Computed values

Compound & Case & Theory & Remark & Result \\
\hline
amorphous ternary oxide containing gallium and zinc in a mole ratio of 2 to 1 & Zn atom (bonded to 4 O at 1.90 to 2.07 Å), defect-free, quenched sample 2 & r²SCAN with semicore states & such values missed their lab check; a learned potential made the glass & ⁶⁷Zn quadrupolar coupling constant C_Q -18.0 MHz \\
amorphous ternary oxide containing indium and zinc in a mole ratio of 1 to 1 & Zn atom (bonded to 4 O at 1.90 to 2.16 Å), defect-free, quenched sample 2 & DFT-r2SCAN & such values missed their lab check; a learned potential made the glass & ⁶⁷Zn quadrupolar coupling constant C_Q 34.9 MHz; ηQ 0.57 \\
amorphous 1:1:2 indium-gallium-zinc oxide & Zn atom (bonded to 4 O; to 5 O without the defect; 2.53 Å from the defect) at an O vacancy (charge +2; the missing O was bonded to 1 In, 1 Ga and 2 Zn; nearest metals Zn at 1.8 Å, In at 2.3 Å, Zn at 2.5 Å, Zn at 3.0 Å and Ga at 3.1 Å) & LAK on r²SCAN geometries & such values missed their lab check; a learned potential made the glass; includes a lasting rearrangement of the glass & ⁶⁷Zn quadrupolar coupling constant C_Q 35.6 MHz \\
amorphous InGaZnO4 & Zn atom (bonded to 5 O; 3.19 Å from the defect) at an O vacancy (charge +2; the missing O was bonded to 1 In, 2 Ga and 1 Zn; nearest metals In at 2.3 Å, Zn at 2.3 Å, Ga at 2.4 Å, Ga at 2.7 Å and Ga at 2.9 Å) & DFT-r2SCAN & such values missed their lab check; a learned potential made the glass; includes a lasting rearrangement of the glass; the sign means little, as η is near 1 & ⁶⁷Zn quadrupolar coupling constant C_Q 21.3 MHz; ηQ 0.96 \\
amorphous 4:2:3 indium-gallium-zinc oxide & Zn atom (bonded to 4 O at 1.90 to 2.24 Å), defect-free, quenched sample 6 & LAK on r²SCAN geometries & such values missed their lab check; a learned potential made the glass; the sign means little, as η is near 1 & ⁶⁷Zn quadrupolar coupling constant C_Q 31.0 MHz \\
amorphous 3:1:1 indium-gallium-zinc oxide & Zn atom (bonded to 4 O; 3.96 Å from the defect) at interstitial H (charge -1; as H on metal; nearest metals Zn at 1.6 Å, Zn at 1.7 Å, In at 2.6 Å, In at 2.7 Å and In at 3.5 Å) & LAK on r²SCAN geometries & such values missed their lab check; a learned potential made the glass; usually not the lowest form at this charge; includes a lasting rearrangement of the glass & ⁶⁷Zn quadrupolar coupling constant C_Q 14.7 MHz \\
amorphous In-Ga-Zn oxide (In:Ga:Zn = 1:1:4) & Zn atom (bonded to 5 O; 3.77 Å from the defect) at an O vacancy holding one H (charge -1; as H on metal; the missing O was bonded to 1 Ga and 2 Zn; nearest metals Zn at 1.6 Å, Zn at 1.7 Å, Zn at 2.1 Å, Zn at 2.2 Å and Zn at 3.3 Å) & LAK on r²SCAN geometries & such values missed their lab check; a learned potential made the glass; it may ionize in a larger cell; metals trap two of the electrons, and in HSE06 such forms are almost never as stable as charge +1; includes a lasting rearrangement of the glass & ⁶⁷Zn quadrupolar coupling constant C_Q 19.6 MHz \\
amorphous Ga-Zn oxide (Ga:Zn = 1:2) & Zn atom (bonded to 4 O; 2.62 Å from the defect) at interstitial H (charge -1; as H on metal; nearest metals Zn at 1.7 Å, Zn at 1.7 Å, Zn at 2.6 Å, Ga at 2.6 Å and Zn at 3.4 Å) & HSE06 on r²SCAN geometries & such values missed their lab check; a learned potential made the glass; usually not the lowest form at this charge & ⁶⁷Zn quadrupolar coupling constant C_Q -34.0 MHz \\
amorphous ternary oxide containing indium and zinc in a mole ratio of 1 to 5 & Zn atom (bonded to 4 O; 3.19 Å from the defect) at an O vacancy (charge 0; the missing O was bonded to 4 Zn; nearest metals Zn at 1.5 Å, Zn at 1.8 Å, Zn at 2.0 Å, Zn at 2.4 Å and Zn at 3.2 Å) & DFT-r2SCAN & such values missed their lab check; a learned potential made the glass & ⁶⁷Zn quadrupolar coupling constant C_Q 14.5 MHz; ηQ 0.33 \\
amorphous ternary oxide containing gallium and zinc in a mole ratio of 1 to 1 & Zn atom (bonded to 4 O; 2.49 Å from the defect) at interstitial H (charge +1; as a hydroxyl; nearest metals Zn at 2.3 Å, Zn at 2.4 Å, Zn at 2.5 Å, Zn at 2.8 Å and Zn at 3.2 Å) & HSE06 on r²SCAN geometries & such values missed their lab check; a learned potential made the glass & ⁶⁷Zn quadrupolar coupling constant C_Q -8.1 MHz \\
amorphous 5:1:6 indium-gallium-zinc oxide & Zn atom (with a share of the trapped electrons; neighbours O at 1.92, 2.03 and 2.11 Å; nearest metal In at 2.56 Å; 1.76 Å from the defect) at an O vacancy holding one H (charge -1; as H on metal; the missing O was bonded to 2 In and 2 Zn; nearest metals Zn at 1.8 Å, In at 2.0 Å, Zn at 2.3 Å, In at 2.7 Å and In at 3.7 Å) & LAK on r²SCAN geometries & such values missed their lab check; a learned potential made the glass; it may ionize in a larger cell; metals trap two of the electrons, and in HSE06 such forms are almost never as stable as charge +1 & ⁶⁷Zn quadrupolar coupling constant C_Q -19.6 MHz; ηQ 0.68 \\
amorphous ternary oxide containing indium and zinc in a mole ratio of 1 to 3 & Zn atom (bonded to 5 O at 2.01 to 2.15 Å) (the lower in coupling of 2 such), defect-free, quenched sample 2 & DFT-r2SCAN & such values missed their lab check; a learned potential made the glass & ⁶⁷Zn quadrupolar coupling constant C_Q 20.7 MHz; ηQ 0.65 \\
amorphous 1:3:6 indium-gallium-zinc oxide & Zn atom (bonded to 4 O at 1.91 to 2.03 Å), defect-free, quenched sample 1 & r²SCAN with semicore states & such values missed their lab check; a learned potential made the glass & ⁶⁷Zn quadrupolar coupling constant C_Q 18.4 MHz \\
amorphous 2:2:1 indium-gallium-zinc oxide & Zn atom (bonded to 4 O at 1.90 to 2.18 Å), defect-free, quenched sample 5 & DFT-r2SCAN & such values missed their lab check; a learned potential made the glass & ⁶⁷Zn quadrupolar coupling constant C_Q -20.1 MHz; ηQ 0.47 \\
amorphous In-Zn oxide (In:Zn = 1:2) & Zn atom (bonded to 4 O at 1.94 to 2.04 Å), defect-free, quenched sample 1 & r²SCAN with semicore states & such values missed their lab check; a learned potential made the glass & ⁶⁷Zn quadrupolar coupling constant C_Q 30.6 MHz \\
amorphous In-Ga-Zn oxide (In:Ga:Zn = 1:3:2) & Zn atom (bonded to 4 O; 2.81 Å from the defect) at interstitial H (charge -1; as a hydroxyl; nearest metals Ga at 2.3 Å, Zn at 2.5 Å, Ga at 2.8 Å, Zn at 2.8 Å and Ga at 2.9 Å) & LAK on r²SCAN geometries & such values missed their lab check; a learned potential made the glass; metals trap two of the electrons, and in HSE06 such forms are almost never as stable as charge +1; the sign means little, as η is near 1 & ⁶⁷Zn quadrupolar coupling constant C_Q -26.5 MHz \\
amorphous ternary oxide containing indium and zinc in a mole ratio of 2 to 1 & Zn atom (bonded to 4 O; 3.37 Å from the defect) at interstitial H (charge +1; as a hydroxyl; nearest metals Zn at 2.4 Å, In at 2.7 Å, In at 2.7 Å, Zn at 2.8 Å and In at 2.9 Å) & DFT-r2SCAN & such values missed their lab check; a learned potential made the glass; includes a lasting rearrangement of the glass; the sign means little, as η is near 1 & ⁶⁷Zn quadrupolar coupling constant C_Q 20.6 MHz; ηQ 0.94 \\
amorphous 5:1:3 indium-gallium-zinc oxide & Zn atom (bonded to 4 O at 1.86 to 2.07 Å), defect-free, quenched sample 3 & r²SCAN with semicore states & such values missed their lab check; a learned potential made the glass & ⁶⁷Zn quadrupolar coupling constant C_Q -25.5 MHz \\
amorphous In-Ga-Zn oxide (In:Ga:Zn = 1:2:1) & Zn atom (bonded to 4 O; 2.37 Å from the defect) at an O vacancy (charge +2; the missing O was bonded to 1 Ga and 3 Zn; nearest metals Zn at 2.2 Å, Zn at 2.4 Å, Ga at 2.7 Å, Zn at 2.9 Å and In at 3.5 Å) & DFT-r2SCAN & such values missed their lab check; a learned potential made the glass & ⁶⁷Zn quadrupolar coupling constant C_Q 45.8 MHz; ηQ 0.11 \\